First-principles data

[r²SCAN] metanatrolite (Na2Al2Si3O10) [C2]: effective mass of holes along c* = 19 m0, hole mass along the a-axis = 40 m0
[r2SCAN+rVV10] lead tin bromide PbSnBr4 [C2/m]: hole effective mass along b = 0.84 m0, m* of holes at 11° from the a-axis = 0.93 m0, valence-band hole effective mass at an angle of 11° to the reciprocal axis c* = 3.3 m0
[r2SCAN+U+rVV10] VO(OH)2 (vanadyl hydroxide) [C2/c]: valence-band hole effective mass at an angle of 2° to c = 4.0 m0, valence-band hole effective mass at an angle of 2° to the reciprocal axis a* = 17 m0, hole effective mass along b = 26 m0
[r²SCAN] magnesium manganese scandium sulfide MgMnScS4 [C2/c]: valence-band hole effective mass at an angle of 11° to the reciprocal axis c* = 1.1 m0, m* of holes at 11° from the a-axis = 3.2 m0, hole effective mass along b = 3.2 m0
[r²SCAN] CsSnF3 (cesium tin fluoride) [Pnma]: hole effective mass along b = 1.2 m0, hole effective mass along the c axis = 2.5 m0, hole mass along the a-axis = 6.5 m0
[r²SCAN] sodium gold sulfide Na3AuS2 [R-3c]: valence-band hole effective mass within the ab plane = 2.5 m0, hole effective mass along the c axis = 0.91 m0
[r2SCAN+rVV10] Cs2HfBr4F2 [I4/mmm]: valence-band hole effective mass within the ab plane = 0.89 m0
[r2SCAN+rVV10] Rb2ZrTeS2 [Cmcm]: hole effective mass along b = 0.48 m0, hole effective mass along the c axis = 1.0 m0, hole mass along the a-axis = 8.9 m0